Calculated properties

Crystal & Space group & Case & Theory & Result \\
\hline
Al4P2AsSb & Cm & (010) surface, 10.1 Å film & PBE & ionisation energy 5.2 eV \\
HfZrO4 & Cmmm & - & HSE06@PBE & computed band gap 5.5 eV \\
WNbS$_4$ & - & neutral W$_{\mathrm{Nb}}$ defect in a sheet, 36-atom supercell & PBE & mean density of states in a window of roughly ±0.4 eV centred on E$_F$ 0.377 states/eV per atom \\
BiSb3Se4Te2 & - & neutral Se vacancy (site 1 of 4) in a sheet, 20-atom cell & HSE06@PBE & conduction band minimum below the vacuum level 4.4 eV \\